Calculated properties

formula; space group; system; functional; band gap of the r2SCAN starting point for G0W0 [eV]
Al2WO6; P42/mnm; -; derived from DFT (r2SCAN); 1.98
K4Mo2O7(O2); Cm; -; derived from DFT (r2SCAN); 3.56
Na15Zr8ClO24; Cm; start: r²SCAN; derived from DFT (r2SCAN); 3.44
LiLu(NO3)4; I-4; start: r²SCAN; derived from DFT (r2SCAN); 4.21
K3TlSc2S6; C2/m; -; derived from DFT (r2SCAN); 1.46
anosovite-type tantalum(V) nitride; -; -; derived from DFT (r2SCAN); 1.60
CsBaSi2NH6F22; P1; start: r²SCAN; derived from DFT (r2SCAN); 4.75
Cs2TlInS4; C2; -; derived from DFT (r2SCAN); 2.41